Calculations on the Li₇Ti₁₆N₂₄(010) surface (Cmmm, No. 65) with DFT (r2SCAN) yield a surface energy σ of 1.07 J/m^2.
Calculations on the LiAuO₂(102) surface (P4₂/mmc, No. 131) with DFT (r2SCAN) yield a surface energy σ of 1.18 J/m^2.
With r2SCAN+rVV10, we obtain for the LiMgZnGaTe₄(101) surface (I4̄, No. 82) a surface energy σ of 0.59 J/m^2.
With DFT (r2SCAN), we obtain for the ScTiO₃(121) surface (Pnma, No. 62) a surface energy σ of 1.35 J/m^2.
With DFT (r2SCAN), we obtain for the Ca₃Pt₄Ge₁₃(110) surface (Pm3̄n, No. 223) (different surface termination) (remark: perhaps lowered by a distortion) a surface energy σ of 0.63 J/m^2.
With DFT (r2SCAN), we obtain for the Zn₈Ga₄NbSb₃N₁₆(111̄) surface (P1, No. 1) (remark: may be polar) a surface energy σ of 1.38 J/m^2.
With DFT (r2SCAN), we obtain for the SrRh₂O₄(302) surface (Pnma, No. 62) a surface energy σ of 1.71 J/m^2.
With DFT (r2SCAN), we obtain for the (3-20) surface of Hf2ZrTa2FeOs6Ir3Al5 (P1) (no spin) (remark: may be polar) a surface energy σ of 2.80 J/m^2.
With DFT (r2SCAN), we obtain for the MgRuAl₂(100) surface (Fm3̄m, No. 225) a surface energy σ of 0.92 J/m^2.
Calculations on the chalcopyrite zinc tin diarsenide(100) surface with r2SCAN+rVV10 yield a surface energy σ of 0.84 J/m^2.
With DFT-PBEsol, we obtain for the (0001) surface of TiTaAuN (P-3m1) a surface energy σ of 1.13 J/m^2.
With DFT (r2SCAN), we obtain for the (3-1-21) surface of TiVMoN3 (R3) a surface energy σ of 3.17 J/m^2.
Calculations on the ordered InGeTe₀.₅Se₀.₅(0001) surface (R3m, No. 160) with r2SCAN+rVV10 yield a surface energy σ of 0.13 J/m^2.
With DFT (r2SCAN), we obtain for the Li₃Sn₇Te₁₀(110) surface (P4/mmm, No. 123) a surface energy σ of 0.17 J/m^2.
With DFT (r2SCAN), we obtain for the half-Heusler HfRhAs(110) surface a surface energy σ of 1.85 J/m^2.
Calculations on the Ca₂AlTaO₆(022̄1) surface (R3̄, No. 148) with DFT (r2SCAN) yield a surface energy σ of 1.51 J/m^2.